Calculated properties

Within PBEsol, a neutral Sc monovacancy (V_{Sc}) in a sheet of ScTe3 (32-atom cell, Sc-rich) is found to have a formation energy of 4.3 eV.
ilmenite-type ZnGeO3 (R-3) was studied in HISS, where its calculated widest gap near the Fermi level equals 5.831 eV and its calculated gap between filled and empty levels equals 5.831 eV.
La substituting for Sr (La_{Sr}) in Sr2ZrMnO6 (Fm-3m) (1 in 8) was studied in optB86b-vdW+U (remark: not the ground state), where its net spin moment of the cell equals 13 μB and its largest spin moment on one atom equals 3.223 μB.
F substituting for O (F_{O}) (next to 2 Y) in barium yttrium oxide (Cmcm) (1 in 16) was studied in HSE06, where its substitution energy equals 0.4 eV.